Simulation summary

AuGa in Pnma | r2SCAN | elastic stiffness C11: 125 GPa | elastic stiffness C12: 93.9 GPa | elastic stiffness C13: 88.9 GPa | elastic stiffness C22: 100 GPa | elastic stiffness C23: 92.1 GPa | elastic stiffness C33: 147 GPa
Pd6Si4Zr in P-6m2, no. 187 | r2SCAN | elastic stiffness C11: 260 GPa | elastic stiffness C12: 145 GPa | elastic stiffness C13: 152 GPa | elastic stiffness C33: 249 GPa | elastic stiffness C44: 74.9 GPa
Al3Ir2NiSc2Ti in Amm2, no. 38 | r2SCAN | elastic stiffness C44: 66.0 GPa | elastic stiffness C55: 87.8 GPa | elastic stiffness C66: 96.9 GPa
BaCr10S16 in P-1, no. 2 | r2SCAN | elastic stiffness C11: 148 GPa | elastic stiffness C12: 31.8 GPa | elastic stiffness C13: 33.7 GPa | elastic stiffness C22: 111 GPa | elastic stiffness C23: 37.7 GPa | elastic stiffness C33: 98.5 GPa
La2Ir2Ag in Immm | r2SCAN (remark: elastically unstable) | elastic stiffness C11: 131 GPa | elastic stiffness C12: 82.3 GPa | elastic stiffness C13: 62.1 GPa | elastic stiffness C22: 132 GPa | elastic stiffness C23: 47.8 GPa | elastic stiffness C33: 154 GPa
C11H10O3N2S in Cm | r2SCAN+rVV10 | elastic stiffness C46: 1.9 GPa
Bi5InTi3 in P6/mmm, no. 191 | r2SCAN+rVV10 (remark: elastically unstable) | elastic stiffness C11: 93.5 GPa | elastic stiffness C12: 50.8 GPa | elastic stiffness C13: 19.8 GPa | elastic stiffness C33: 57.0 GPa | elastic stiffness C44: -9.4 GPa
C14H15NO3 in P21 | r2SCAN+rVV10 | elastic stiffness C44: 5.1 GPa | elastic stiffness C55: 6.4 GPa | elastic stiffness C66: 3.8 GPa | elastic stiffness C15: -3.7 GPa | elastic stiffness C25: 0.2 GPa | elastic stiffness C35: -2.1 GPa
CuPrS2 in P2_1/c, no. 14 | r2SCAN | elastic stiffness C11: 106 GPa | elastic stiffness C12: 56.9 GPa | elastic stiffness C13: 53.9 GPa | elastic stiffness C22: 158 GPa | elastic stiffness C23: 50.0 GPa | elastic stiffness C33: 125 GPa
CuCoAlO4 in P4122 | r2SCAN+U | elastic stiffness C11: 328 GPa | elastic stiffness C12: 106 GPa | elastic stiffness C13: 161 GPa | elastic stiffness C33: 267 GPa | elastic stiffness C44: 111 GPa | elastic stiffness C66: 56.0 GPa
AgCuO6P2 in C2/c, no. 15 | r2SCAN (remark: elastically unstable) | elastic stiffness C46: -14.6 GPa
Hf5N2Zr2 in C2/m, no. 12 | r2SCAN | elastic stiffness C44: 90.6 GPa | elastic stiffness C55: 43.9 GPa | elastic stiffness C66: 79.8 GPa | elastic stiffness C15: -12.3 GPa | elastic stiffness C25: -7.6 GPa | elastic stiffness C35: 23.3 GPa
ordered FeTe0.5Se1.5 in Pm, no. 6 | r2SCAN | elastic stiffness C44: 31.7 GPa | elastic stiffness C55: 35.9 GPa | elastic stiffness C66: 30.8 GPa | elastic stiffness C15: 0.9 GPa | elastic stiffness C25: -4.4 GPa | elastic stiffness C35: -5.7 GPa
Hf3PtCu2 in P-3m1 | r2SCAN | elastic stiffness C11: 220 GPa | elastic stiffness C12: 135 GPa | elastic stiffness C13: 109 GPa | elastic stiffness C33: 197 GPa | elastic stiffness C44: 27.7 GPa | elastic stiffness C14: 16.8 GPa
BiSb4Sc5 in Immm, no. 71 | r2SCAN+rVV10 | elastic stiffness C44: 28.1 GPa | elastic stiffness C55: 69.7 GPa | elastic stiffness C66: 28.3 GPa
PdF2-type nickel(II) fluoride in Pa-3, no. 205 | r2SCAN+U | elastic stiffness C11: 212 GPa | elastic stiffness C12: 103 GPa | elastic stiffness C44: 67.5 GPa